Computed values

Q: What does r²SCAN+rVV10 give for a neutral Se atom on As's site in (111)B-oriented GaAs with a clean 2×2 surface (1.66 nm² simulation cell) (remark: includes a rearrangement of the surface; its electronic state is in doubt)?
A: The average Se–host bond length for Se in the third atomic layer is 2.52 Å.